Relaxed structures from a DFT study of Sn at the coincidence interface of Ir(111) with β-Si3N4(0001)

They can include metastable forms and reference structures, such as a clean host or a free molecule. Learned potentials proposed many of the starting structures, and made any amorphous part.

A periodic cell (Ir124N96Si72Sn), relaxed in r2SCAN with the first 67 atoms held:
293
Lattice="13.5935 0 0 -6.7967 11.7723 0 -0.6622 -0.2067 22.9038" pbc="T T T"
Ir -0.175 1.789 1.442
Ir 5.171 1.795 1.435
Ir 10.735 1.868 1.389
Ir 0.954 4.197 1.37
Ir -2.969 6.338 1.383
Ir -3.002 11.196 1.44
Ir -0.253 11.193 1.434
Ir 9.219 4.051 1.47
Ir 7.773 6.46 1.53
Ir -0.32 6.565 1.455
Ir 2.485 6.605 1.521
Ir 5.256 11.116 1.526
Ir -1.621 4.132 1.635
Ir 3.691 4.161 1.587
Ir 6.486 4.155 1.584
Ir -4.312 8.729 1.578
Ir 1.13 8.877 1.57
Ir 3.842 8.855 1.643
Ir -5.702 11.151 1.582
Ir 2.544 11.29 1.57
Ir 2.469 1.737 1.694
Ir 7.839 1.787 1.68
Ir 5.148 6.513 1.658
Ir 6.515 8.815 1.656
Ir -1.596 8.893 1.679
Si 2.797 -0.15 20.997
N 4.523 0.003 20.964
N 11.264 1.145 21
N 2.027 1.412 20.97
N 6.979 1.462 20.963
Si 5.244 1.575 20.997
N 0.154 5.288 21.009
N 8.917 5.367 21.014
N -2.249 8.92 20.965
N 1.953 9.21 21.017
N 6.962 9.413 21.047
Si -1.275 10.36 20.984
Si -1.239 2.528 21.108
Si 9.57 3.732 21.108
N 4.636 4.958 21.062
Si -1.589 5.54 21.111
Si 5.614 6.447 21.135
Si 2.742 7.613 21.112
Si 5.185 9.518 21.121
N -2.284 3.933 21.216
N 4.514 7.858 21.194
N 8.872 -0.081 22.366
Si 10.645 0.282 22.378
Si 7.887 1.444 22.43
Si 1.595 2.211 22.436
N 4.719 2.359 22.413
N 2.426 3.825 22.381
Si 4.23 4.003 22.446
Si 1.222 5.179 22.379
Si 8.481 6.345 22.387
N 6.786 6.453 22.375
N 2.162 6.594 22.355
N -4.546 8.063 22.375
Si -2.733 8.147 22.429
Si -5.604 9.538 22.435
Si 1.342 10.043 22.408
N -0.333 10.408 22.403
N 4.593 10.528 22.363
N -4.419 10.777 22.409
N -0.151 2.511 22.5
N 9.013 2.805 22.5
N -2.12 6.487 22.5
Ir 11.981 1.027 3.636
Ir 1.072 5.695 3.633
Ir 9.27 5.688 3.647
Ir 3.859 0.973 3.737
Ir 6.49 0.974 3.74
Ir 5.144 3.346 3.747
Ir -4.335 10.391 3.743
Ir 1.106 10.446 3.735
Ir -1.627 10.466 3.742
Ir 1.073 0.991 3.801
Ir 9.276 1.033 3.808
Ir -0.263 3.344 3.783
Ir 2.426 3.345 3.827
Ir 7.898 3.369 3.786
Ir 10.619 3.365 3.801
Ir -1.619 5.699 3.788
Ir 3.772 5.713 3.783
Ir 6.524 5.688 3.79
Ir -2.974 8.033 3.804
Ir 7.904 8.03 3.771
Ir -0.251 8.052 3.768
Ir 2.435 8.077 3.77
Ir 5.168 8.063 3.826
Ir 6.549 10.421 3.801
Ir 3.84 10.454 3.764
Ir 7.91 0.234 5.915
Ir -1.611 7.249 5.939
Ir -0.293 0.209 6.005
Ir 2.422 0.22 5.96
Ir 5.164 0.221 5.992
Ir 10.629 0.206 5.986
Ir -1.632 2.549 5.972
Ir 1.072 2.561 6.001
Ir 3.806 2.558 5.978
Ir 6.538 2.567 5.974
Ir 9.264 2.595 5.997
Ir -2.995 4.937 5.98
Ir -0.248 4.915 5.967
Ir 2.446 4.933 5.969
Ir 5.147 4.905 5.97
Ir 7.884 4.94 5.989
Ir -4.364 7.269 5.956
Ir 1.121 7.28 5.973
Ir 3.795 7.283 6.008
Ir 6.522 7.266 6.016
Ir -5.699 9.627 5.983
Ir -2.995 9.625 5.954
Ir -0.262 9.639 5.954
Ir 2.451 9.64 5.968
Ir 5.178 9.635 6.025
Ir -0.255 6.488 8.123
Ir -1.622 8.805 8.089
Ir -3.032 11.204 8.094
Ir -0.188 11.252 8.125
Ir -0.283 1.758 8.25
Ir 2.461 1.766 8.234
Ir 5.186 1.792 8.179
Ir 7.914 1.803 8.178
Ir 10.638 1.798 8.218
Ir -1.613 4.148 8.153
Ir 1.087 4.147 8.192
Ir 3.796 4.137 8.183
Ir 6.533 4.135 8.178
Ir 9.261 4.163 8.217
Ir -3.059 6.538 8.208
Ir 5.146 6.465 8.185
Ir -4.363 8.83 8.231
Ir 1.087 8.837 8.153
Ir 3.784 8.836 8.19
Ir 6.508 8.843 8.227
Ir -5.733 11.226 8.205
Ir 2.466 11.203 8.153
Ir 2.415 6.486 8.346
Ir 7.894 6.521 8.259
Ir 5.156 11.167 8.335
Ir -1.671 5.822 10.246
Sn -1.538 10.413 10.169
Ir 9.284 0.996 10.321
Ir 2.429 3.349 10.339
Ir -0.251 7.973 10.294
Ir 5.065 7.985 10.334
Ir -4.422 10.447 10.346
Ir 3.878 0.951 10.388
Ir 6.729 1.063 10.435
Ir -0.247 3.268 10.412
Ir 5.214 3.29 10.417
Ir 7.948 3.385 10.423
Ir 10.679 3.423 10.418
Ir 6.519 5.687 10.385
Ir 1.175 10.375 10.388
Ir 11.886 0.945 10.483
Ir 1.155 1.059 10.499
Ir 3.808 5.559 10.478
Ir 9.204 5.794 10.502
Ir 7.836 8.116 10.502
Ir -2.982 8.164 10.546
Ir 6.548 10.424 10.516
Ir 0.976 5.606 10.572
Ir 2.316 7.993 10.68
Ir 3.794 10.348 10.675
N 2.183 9.646 12.002
Si 5.186 1.836 12.406
N 7.015 9.296 12.371
Si 5.253 9.516 12.448
Si -4.21 11.537 12.443
N 4.336 0.186 12.479
N 11.588 1.093 12.511
N 1.71 1.234 12.501
N 6.81 1.31 12.518
Si -1.17 2.582 12.498
Si 9.376 3.762 12.453
N -2.395 3.87 12.508
N 0.158 5.422 12.526
N 9.001 5.42 12.528
Si -1.565 5.524 12.497
Si 5.799 6.309 12.474
Si 3.237 6.893 12.519
N 4.786 7.818 12.474
N -2.302 8.943 12.498
Si -1.418 10.418 12.628
N 4.269 5.4 12.653
N 9.091 0.05 13.698
Si 1.59 10.217 13.677
Si 10.875 0.217 13.786
Si 7.962 1.417 13.78
Si 1.474 2.296 13.821
N 2.212 3.91 13.769
N -4.546 7.873 13.83
Si -5.575 9.286 13.818
N -0.203 10.335 13.842
N 4.715 2.626 13.879
N 8.95 2.873 13.877
Si 3.923 4.183 13.886
Si 1.163 5.335 13.875
Si 8.405 6.255 13.877
N -2.08 6.423 13.904
N 2.249 6.741 13.919
Si -2.796 8.031 13.851
N 4.765 10.356 13.884
N -4.561 10.687 13.911
N -0.227 2.618 13.951
N 6.651 6.328 13.953
N 4.531 0.007 15.219
N 2.032 9.311 15.167
N 11.334 1.052 15.278
N 2.012 1.444 15.277
N 7.001 1.444 15.269
Si 5.243 1.659 15.265
Si -1.251 2.511 15.331
Si 9.526 3.741 15.303
N -2.304 3.931 15.295
N 4.502 4.997 15.334
N 0.19 5.391 15.329
N 8.846 5.368 15.328
Si -1.577 5.553 15.329
Si 5.572 6.406 15.333
Si 2.749 7.683 15.279
N 4.524 7.847 15.255
N -2.251 8.889 15.302
N 7.008 9.284 15.275
Si 5.252 9.471 15.303
Si -1.216 10.33 15.305
Si -4.051 11.598 15.29
N 9.055 0.008 16.675
Si 10.821 0.192 16.704
Si 8.003 1.441 16.697
Si 1.525 2.319 16.714
N 4.755 2.507 16.718
N 9.032 2.886 16.746
N 2.247 3.945 16.726
Si 1.204 5.388 16.738
Si 8.331 6.232 16.745
N 2.227 6.847 16.731
N -4.545 7.856 16.735
Si -2.781 8.039 16.73
Si -5.592 9.288 16.719
Si 1.552 10.159 16.659
N -0.216 10.316 16.714
N 4.753 10.341 16.735
N -4.561 10.739 16.723
N -0.245 2.487 16.762
Si 4.013 4.124 16.753
N -2.054 6.421 16.766
N 6.56 6.403 16.768
N 4.521 0.004 18.119
N 2.011 1.446 18.149
N 7.015 1.458 18.14
Si 5.242 1.629 18.145
N 2.027 9.293 18.122
Si -1.228 10.341 18.145
N 11.328 1.044 18.151
Si -1.239 2.493 18.197
Si 9.546 3.745 18.19
N -2.281 3.929 18.217
N 4.533 4.978 18.191
N 0.209 5.395 18.174
N 8.807 5.358 18.178
Si -1.56 5.551 18.201
Si 5.564 6.427 18.208
Si 2.755 7.673 18.178
N 4.518 7.857 18.198
N -2.262 8.892 18.156
N 7.002 9.314 18.165
Si 5.232 9.48 18.187
Si -4.047 11.595 18.15
N 9.054 0.002 19.614
Si 10.819 0.195 19.586
Si 8.014 1.448 19.573
Si 1.522 2.319 19.584
N -0.25 2.482 19.64
N 4.749 2.496 19.581
N 9.042 2.897 19.635
N 2.256 3.943 19.644
Si 4.038 4.118 19.625
Si 1.203 5.378 19.601
Si 8.321 6.229 19.606
N -2.047 6.414 19.641
N 6.563 6.43 19.636
N 2.252 6.806 19.61
N -4.558 7.858 19.639
Si -2.785 8.031 19.584
Si -5.604 9.311 19.608
Si 1.529 10.144 19.573
N -0.23 10.332 19.568
N 4.73 10.346 19.616
N -4.553 10.736 19.581

A slab (Ir124N96Si72Sn), relaxed in r2SCAN with the first 67 atoms held:
293
Lattice="13.5935 0 0 -6.7967 11.7723 0 0 0 34.08" pbc="T T F"
N 4.512 0.007 15.265
N 11.263 1.143 15.309
N 2.021 1.412 15.267
N 6.974 1.462 15.267
Si 5.238 1.579 15.294
N 4.63 4.959 15.343
N 0.153 5.286 15.309
N 8.916 5.365 15.309
N -2.256 8.92 15.267
N 1.944 9.202 15.343
N 6.962 9.406 15.343
Si -1.286 10.365 15.294
Si -4.009 11.622 15.294
Si -1.24 2.526 15.41
Si 9.57 3.73 15.41
Si -1.59 5.539 15.41
Si 5.612 6.444 15.424
Si 2.74 7.608 15.424
Si 5.184 9.514 15.424
N 11.308 3.931 15.517
N 4.512 7.856 15.495
Si 10.638 0.276 16.682
Si 7.883 1.437 16.733
Si 1.588 2.211 16.733
N 4.718 2.366 16.71
N 2.419 3.825 16.675
Si 4.221 4.007 16.731
Si 1.216 5.178 16.682
Si 8.479 6.34 16.682
N 6.784 6.451 16.665
N 2.16 6.59 16.665
N -4.545 8.058 16.675
Si -2.731 8.146 16.733
Si 7.99 9.528 16.731
Si 1.325 10.032 16.731
N -0.345 10.422 16.71
N 4.593 10.525 16.665
N -4.431 10.778 16.71
N 2.068 11.683 16.675
N -0.155 2.509 16.801
N 9.012 2.798 16.801
N -2.118 6.487 16.801
Ir 4.514 1.592 18.641
Ir 10.074 1.666 18.585
Ir 0.295 3.995 18.585
Ir 9.963 6.134 18.585
Ir -3.658 10.989 18.641
Ir -0.913 10.986 18.641
Ir -0.835 1.588 18.661
Ir 8.554 3.848 18.661
Ir 7.115 6.255 18.73
Ir -0.98 6.359 18.661
Ir 1.825 6.401 18.73
Ir 4.596 10.91 18.73
Ir 11.308 3.931 18.84
Ir 3.032 3.961 18.783
Ir 5.827 3.951 18.783
Ir 8.624 8.521 18.783
Ir 0.473 8.669 18.783
Ir 7.236 10.947 18.783
Ir 1.879 11.084 18.783
Ir 1.815 1.53 18.889
Ir 7.179 1.582 18.889
Ir 4.49 6.31 18.857
Ir 3.184 8.647 18.857
Ir 5.862 8.61 18.857
Ir -2.255 8.682 18.889
N 4.512 0.007 6.501
N 11.309 3.931 6.519
N 4.512 7.856 6.519
N 11.292 1.085 6.721
N 2.058 1.45 6.713
N 6.989 1.412 6.713
N 4.493 5.014 6.718
N 0.189 5.34 6.721
N 8.852 5.369 6.721
N -2.307 8.933 6.713
N 2.061 9.293 6.718
N 6.983 9.259 6.718
Si 2.811 0.054 6.941
Si 5.403 1.457 6.941
Si -1.474 10.283 6.941
Si 12.12 2.436 6.957
Si 9.609 3.977 6.957
Si -1.395 5.381 6.957
Si 5.325 6.362 6.956
Si 2.812 7.899 6.956
Si 5.399 9.306 6.956
N 9.045 0.006 8.084
Si 10.8 0.193 8.062
Si 8.006 1.433 8.055
Si 1.531 2.321 8.055
N 4.71 2.466 8.139
N 2.247 3.933 8.084
Si 4.002 4.121 8.058
Si 1.207 5.36 8.062
Si 8.326 6.241 8.062
N 9.041 7.855 8.084
Si -2.797 8.041 8.055
Si 8.002 9.281 8.058
Si 1.533 10.165 8.058
N -0.255 10.379 8.139
N -4.512 10.722 8.139
N -0.256 2.537 8.156
N 9.087 2.872 8.156
N -2.091 6.385 8.156
N 6.541 6.459 8.157
N 2.288 6.797 8.157
N 4.707 10.311 8.157
N 4.512 0.007 9.528
N 11.335 1.014 9.581
N 1.974 1.447 9.571
N 7.029 1.486 9.571
Si 5.262 1.638 9.602
Si -1.248 2.469 9.624
Si 9.524 3.765 9.624
N 11.309 3.931 9.559
N 4.535 4.943 9.578
N 0.229 5.412 9.581
N 8.769 5.368 9.581
Si -1.536 5.561 9.624
Si 5.549 6.394 9.624
Si 2.728 7.689 9.624
N 4.512 7.856 9.558
N -2.262 8.861 9.571
N 1.978 9.292 9.578
N 7.023 9.331 9.578
Si 5.26 9.484 9.624
Si -1.247 10.314 9.602
Si -4.072 11.614 9.602
N 9.046 0.005 11.025
Si 10.809 0.187 11.015
Si 8.009 1.441 11.005
Si 1.522 2.319 11.005
N -0.25 2.49 11.048
N 4.749 2.501 11.02
N 9.043 2.89 11.048
N 2.247 3.935 11.025
Si 4.01 4.12 11.015
Si 1.208 5.37 11.015
Si 8.316 6.237 11.015
N -2.053 6.414 11.048
N 6.546 6.411 11.046
N 2.244 6.816 11.046
N 9.04 7.854 11.025
Si -2.791 8.035 11.005
Si 7.998 9.288 11.015
Si 1.528 10.158 11.015
N -0.244 10.328 11.02
N 4.746 10.34 11.046
N -4.562 10.738 11.02
N 4.512 0.007 12.428
N 2 1.444 12.444
N 7.012 1.465 12.444
N -2.273 8.886 12.444
N 11.325 1.044 12.458
Si 5.239 1.629 12.451
Si -1.246 2.492 12.494
Si 9.543 3.751 12.494
N 11.309 3.931 12.507
N 4.529 4.974 12.464
N 0.208 5.39 12.458
N 8.8 5.361 12.458
Si -1.558 5.55 12.494
Si 5.557 6.423 12.495
Si 2.749 7.667 12.495
N 4.512 7.856 12.5
N 2.008 9.281 12.464
N 6.999 9.311 12.464
Si 5.23 9.477 12.495
Si -1.243 10.34 12.451
Si -4.052 11.598 12.451
Si 10.815 0.194 13.895
Si 8.011 1.446 13.879
Si 1.517 2.318 13.879
N -0.255 2.484 13.935
N 4.743 2.499 13.878
N 9.041 2.897 13.935
N 2.251 3.941 13.936
Si 4.031 4.121 13.905
Si 1.199 5.372 13.895
Si 8.319 6.228 13.895
N -2.046 6.413 13.935
N 6.559 6.425 13.922
N 2.25 6.797 13.922
N 9.033 7.855 13.936
Si -2.789 8.03 13.879
Si 7.987 9.307 13.905
Si 1.518 10.139 13.905
N -0.243 10.334 13.878
N 4.727 10.344 13.921
N -4.558 10.734 13.878
N 2.252 11.771 13.936
Ir 11.317 0.818 20.84
Ir 0.403 5.487 20.842
Ir 8.614 5.475 20.842
Ir 3.198 0.765 20.949
Ir 0.422 0.786 20.993
Ir 5.829 0.759 20.951
Ir 8.601 0.818 21.019
Ir -0.932 3.142 21.011
Ir 1.764 3.138 21.018
Ir 4.486 3.135 20.955
Ir 9.946 3.147 21.001
Ir 7.236 3.154 20.994
Ir -2.279 5.499 21.003
Ir 3.11 5.493 20.969
Ir 5.866 5.465 20.983
Ir -3.622 7.82 21.018
Ir -0.921 7.839 21.004
Ir 4.511 7.849 21.016
Ir 7.25 7.814 20.968
Ir 1.769 7.869 20.983
Ir -4.982 10.181 20.963
Ir 0.439 10.23 20.953
Ir 3.165 10.236 20.979
Ir 5.898 10.218 20.983
Ir -2.284 10.256 20.952
Ir 1.789 0.002 23.193
Ir 7.229 0.005 23.178
Ir 9.957 0.002 23.185
Ir 0.423 2.348 23.2
Ir 11.3 2.349 23.185
Ir 3.148 2.352 23.178
Ir 5.869 2.363 23.194
Ir 8.591 2.371 23.203
Ir -0.916 4.705 23.178
Ir 1.792 4.723 23.189
Ir 4.5 4.707 23.184
Ir 7.221 4.724 23.193
Ir 9.95 4.722 23.184
Ir -2.274 7.06 23.213
Ir 0.448 7.068 23.205
Ir 3.139 7.077 23.192
Ir 5.869 7.054 23.19
Ir 8.585 7.063 23.188
Ir -3.646 9.424 23.167
Ir -0.92 9.417 23.205
Ir 1.802 9.441 23.173
Ir 4.528 9.425 23.192
Ir 7.239 9.413 23.183
Ir -2.283 11.771 23.217
Ir 5.867 11.763 23.194
Ir 1.789 1.567 25.405
Ir 4.506 1.569 25.386
Ir 7.226 1.576 25.406
Ir 9.954 1.577 25.387
Ir 12.665 1.575 25.402
Ir 0.424 3.927 25.384
Ir 3.142 3.927 25.388
Ir 5.87 3.929 25.396
Ir 8.589 3.933 25.397
Ir 11.312 3.924 25.397
Ir -0.923 6.289 25.422
Ir 1.776 6.287 25.418
Ir 4.509 6.283 25.395
Ir 7.235 6.278 25.397
Ir 9.963 6.284 25.406
Ir -2.272 8.628 25.426
Ir 0.427 8.631 25.413
Ir 3.151 8.641 25.393
Ir 5.874 8.637 25.393
Ir 8.598 8.631 25.389
Ir -3.641 10.981 25.384
Ir -0.924 10.982 25.405
Ir 1.799 10.997 25.388
Ir 4.512 10.996 25.401
Ir 7.232 10.988 25.398
Ir 0.43 0.778 27.575
Ir 3.145 0.796 27.57
Ir 5.868 0.788 27.577
Ir 8.601 0.804 27.567
Ir 11.31 0.779 27.568
Ir 1.795 3.124 27.568
Ir 4.52 3.149 27.55
Ir 7.219 3.147 27.57
Ir 9.947 3.13 27.572
Ir -0.929 3.151 27.571
Ir -2.33 5.442 27.586
Ir 0.477 5.447 27.585
Ir 3.153 5.494 27.572
Ir 5.87 5.484 27.568
Ir 8.584 5.495 27.579
Ir -3.707 7.835 27.584
Ir 1.855 7.84 27.585
Ir 7.215 7.845 27.564
Ir 4.528 7.851 27.572
Ir -5.003 10.201 27.556
Ir 3.15 10.203 27.563
Ir 5.875 10.212 27.568
Ir -2.305 10.264 27.586
Ir 0.457 10.259 27.566
Sn -0.928 7.85 28.05

A slab (Ir125N96Si72Sn), relaxed in r2SCAN with the first 67 atoms held:
294
Lattice="13.5935 0 0 -6.7967 11.7723 0 0 0 34.08" pbc="T T F"
N 4.512 0.007 15.265
N 11.263 1.143 15.309
N 2.021 1.412 15.267
N 6.974 1.462 15.267
Si 5.238 1.579 15.294
N 4.63 4.959 15.343
N 0.153 5.286 15.309
N 8.916 5.365 15.309
N -2.256 8.92 15.267
N 1.944 9.202 15.343
N 6.962 9.406 15.343
Si -1.286 10.365 15.294
Si -4.009 11.622 15.294
Si -1.24 2.526 15.41
Si 9.57 3.73 15.41
Si -1.59 5.539 15.41
Si 5.612 6.444 15.424
Si 2.74 7.608 15.424
Si 5.184 9.514 15.424
N 11.308 3.931 15.517
N 4.512 7.856 15.495
Si 10.638 0.276 16.682
Si 7.883 1.437 16.733
Si 1.588 2.211 16.733
N 4.718 2.366 16.71
N 2.419 3.825 16.675
Si 4.221 4.007 16.731
Si 1.216 5.178 16.682
Si 8.479 6.34 16.682
N 6.784 6.451 16.665
N 2.16 6.59 16.665
N -4.545 8.058 16.675
Si -2.731 8.146 16.733
Si 7.99 9.528 16.731
Si 1.325 10.032 16.731
N -0.345 10.422 16.71
N 4.593 10.525 16.665
N -4.431 10.778 16.71
N 2.068 11.683 16.675
N -0.155 2.509 16.801
N 9.012 2.798 16.801
N -2.118 6.487 16.801
Ir 4.514 1.592 18.641
Ir 10.074 1.666 18.585
Ir 0.295 3.995 18.585
Ir 9.963 6.134 18.585
Ir -3.658 10.989 18.641
Ir -0.913 10.986 18.641
Ir -0.835 1.588 18.661
Ir 8.554 3.848 18.661
Ir 7.115 6.255 18.73
Ir -0.98 6.359 18.661
Ir 1.825 6.401 18.73
Ir 4.596 10.91 18.73
Ir 11.308 3.931 18.84
Ir 3.032 3.961 18.783
Ir 5.827 3.951 18.783
Ir 8.624 8.521 18.783
Ir 0.473 8.669 18.783
Ir 7.236 10.947 18.783
Ir 1.879 11.084 18.783
Ir 1.815 1.53 18.889
Ir 7.179 1.582 18.889
Ir 4.49 6.31 18.857
Ir 3.184 8.647 18.857
Ir 5.862 8.61 18.857
Ir -2.255 8.682 18.889
N 4.512 0.007 6.502
N 11.309 3.931 6.52
N 4.512 7.856 6.52
N 11.292 1.085 6.722
N 2.058 1.45 6.714
N 6.988 1.412 6.714
N 4.492 5.014 6.718
N 0.189 5.34 6.722
N 8.852 5.369 6.722
N -2.307 8.933 6.714
N 2.061 9.293 6.718
N 6.983 9.259 6.718
Si 2.811 0.054 6.942
Si 5.403 1.457 6.942
Si -1.474 10.283 6.942
Si 12.12 2.436 6.958
Si 9.608 3.977 6.958
Si -1.396 5.381 6.958
Si 5.325 6.362 6.957
Si 2.812 7.899 6.957
Si 5.399 9.306 6.957
N 9.045 0.006 8.085
Si 10.8 0.193 8.063
Si 8.006 1.433 8.056
Si 1.53 2.321 8.056
N 4.709 2.466 8.139
N 2.246 3.933 8.085
Si 4.002 4.121 8.058
Si 1.207 5.36 8.063
Si 8.326 6.241 8.063
N 9.041 7.854 8.084
Si -2.797 8.041 8.056
Si 8.001 9.281 8.058
Si 1.533 10.165 8.058
N -0.255 10.379 8.139
N -4.512 10.722 8.139
N -0.256 2.537 8.157
N 9.087 2.872 8.157
N -2.091 6.386 8.157
N 6.541 6.459 8.158
N 2.288 6.797 8.158
N 4.707 10.311 8.158
N 4.512 0.007 9.529
N 11.335 1.014 9.582
N 1.974 1.447 9.571
N 7.028 1.486 9.571
Si 5.262 1.638 9.603
Si -1.248 2.469 9.625
Si 9.524 3.765 9.625
N 11.309 3.931 9.559
N 4.535 4.943 9.579
N 0.229 5.412 9.582
N 8.769 5.367 9.582
Si -1.536 5.561 9.625
Si 5.549 6.394 9.625
Si 2.728 7.689 9.625
N 4.512 7.856 9.558
N -2.263 8.861 9.571
N 1.978 9.292 9.579
N 7.023 9.331 9.579
Si 5.26 9.484 9.625
Si -1.247 10.314 9.603
Si -4.072 11.614 9.603
N 9.046 0.005 11.026
Si 10.808 0.187 11.016
Si 8.008 1.441 11.006
Si 1.522 2.319 11.006
N -0.25 2.49 11.048
N 4.749 2.501 11.02
N 9.043 2.89 11.048
N 2.247 3.935 11.026
Si 4.01 4.12 11.016
Si 1.208 5.37 11.016
Si 8.316 6.237 11.016
N -2.054 6.414 11.048
N 6.546 6.411 11.047
N 2.244 6.816 11.047
N 9.04 7.854 11.026
Si -2.792 8.035 11.005
Si 7.998 9.288 11.016
Si 1.528 10.158 11.016
N -0.244 10.328 11.02
N 4.746 10.34 11.047
N -4.562 10.738 11.02
N 4.512 0.007 12.428
N 2 1.443 12.445
N 7.012 1.465 12.445
N -2.272 8.886 12.445
N 11.325 1.044 12.459
Si 5.239 1.629 12.451
Si -1.246 2.493 12.494
Si 9.543 3.751 12.494
N 11.309 3.932 12.508
N 4.529 4.974 12.465
N 0.208 5.39 12.459
N 8.799 5.361 12.459
Si -1.558 5.55 12.494
Si 5.557 6.423 12.495
Si 2.749 7.667 12.495
N 4.512 7.856 12.501
N 2.008 9.281 12.465
N 6.999 9.311 12.465
Si 5.23 9.477 12.495
Si -1.243 10.34 12.451
Si -4.052 11.598 12.451
Si 10.815 0.194 13.895
Si 8.011 1.446 13.879
Si 1.517 2.318 13.879
N -0.255 2.485 13.935
N 4.743 2.499 13.879
N 9.041 2.897 13.935
N 2.251 3.941 13.936
Si 4.031 4.121 13.905
Si 1.199 5.372 13.895
Si 8.319 6.228 13.895
N -2.047 6.413 13.935
N 6.559 6.425 13.922
N 2.25 6.797 13.922
N 9.033 7.855 13.936
Si -2.789 8.03 13.879
Si 7.987 9.306 13.905
Si 1.518 10.139 13.905
N -0.243 10.334 13.878
N 4.727 10.344 13.922
N -4.558 10.734 13.879
N 2.252 11.771 13.936
Ir 11.317 0.819 20.842
Ir 0.403 5.487 20.843
Ir 8.612 5.475 20.842
Ir 0.424 0.787 20.997
Ir 3.197 0.764 20.951
Ir 5.829 0.762 20.951
Ir 8.603 0.816 21.022
Ir -0.928 3.136 21.003
Ir 1.763 3.136 21.02
Ir 4.484 3.135 20.956
Ir 9.948 3.147 21.004
Ir 7.237 3.154 20.997
Ir -2.279 5.495 21.005
Ir 3.112 5.492 20.97
Ir 5.866 5.466 20.985
Ir -3.624 7.825 21.02
Ir -0.918 7.839 20.997
Ir 7.253 7.819 20.971
Ir 1.773 7.87 20.983
Ir 4.511 7.851 21.019
Ir -4.984 10.188 20.954
Ir 0.444 10.231 20.954
Ir 3.171 10.242 20.972
Ir 5.9 10.217 20.984
Ir -2.285 10.258 20.952
Ir 4.511 0.003 23.216
Ir 7.23 0.009 23.179
Ir 9.956 -0.001 23.189
Ir 0.421 2.351 23.204
Ir 3.152 2.354 23.18
Ir 5.872 2.363 23.191
Ir 8.591 2.371 23.204
Ir 11.301 2.352 23.182
Ir -0.919 4.711 23.179
Ir 1.793 4.72 23.187
Ir 4.503 4.709 23.182
Ir 7.221 4.723 23.198
Ir 9.948 4.719 23.187
Ir -2.273 7.059 23.203
Ir 0.449 7.067 23.196
Ir 3.143 7.074 23.193
Ir 5.87 7.053 23.192
Ir 8.583 7.061 23.192
Ir -3.638 9.414 23.175
Ir -0.921 9.42 23.195
Ir 1.796 9.436 23.184
Ir 4.528 9.425 23.194
Ir 7.243 9.409 23.182
Ir -5.005 11.77 23.197
Ir 5.868 11.763 23.194
Ir 1.791 1.569 25.435
Ir 4.5 1.577 25.388
Ir 7.227 1.576 25.413
Ir 9.954 1.579 25.392
Ir 12.673 1.578 25.401
Ir 0.426 3.919 25.39
Ir 3.144 3.918 25.392
Ir 5.868 3.927 25.403
Ir 8.589 3.932 25.401
Ir 11.311 3.925 25.406
Ir -0.92 6.279 25.404
Ir 1.789 6.278 25.401
Ir 4.509 6.28 25.403
Ir 7.235 6.278 25.403
Ir 9.953 6.277 25.392
Ir -2.279 8.639 25.413
Ir 0.436 8.636 25.397
Ir 3.155 8.638 25.397
Ir 5.875 8.638 25.402
Ir 8.597 8.631 25.398
Ir -3.647 10.991 25.388
Ir -0.927 11 25.387
Ir 1.798 11.001 25.392
Ir 4.517 10.999 25.4
Ir 7.237 10.994 25.398
Ir 0.381 0.757 27.629
Ir 3.213 0.752 27.625
Ir 5.878 0.784 27.577
Ir 8.591 0.795 27.572
Ir 11.297 0.784 27.575
Ir 7.234 3.141 27.578
Ir 9.949 3.145 27.577
Ir -0.943 3.152 27.574
Ir 1.788 3.202 27.618
Ir 4.526 3.151 27.559
Ir -2.286 5.495 27.576
Ir 0.436 5.5 27.574
Ir 3.153 5.503 27.567
Ir 5.874 5.497 27.575
Ir 8.592 5.502 27.573
Ir -3.635 7.845 27.573
Ir 7.229 7.842 27.568
Ir -0.925 7.855 27.577
Ir 1.79 7.856 27.57
Ir 4.513 7.853 27.574
Ir -5.005 10.191 27.557
Ir -2.281 10.203 27.577
Ir 0.442 10.201 27.555
Ir 3.152 10.205 27.564
Ir 5.873 10.204 27.574
Sn 1.804 1.572 29.774
